First-principles data

We ran SCAN on Li2SbAsO6 (R-3, #148) (R-3-ordered, unlike-pair fraction 0%) and found that its total-energy difference E − E(ordered R3) is 26.86 meV per atom.

When ordered Hf0.25Zr0.75O2 (Pmm2, #25) (+0.8% (100) biaxial strain) is calculated with PET-MAD-S 1.6+D3(BJ) (machine-learned potential) (remark: without LO-TO splitting), the top zone-centre optical mode is 699 cm-1.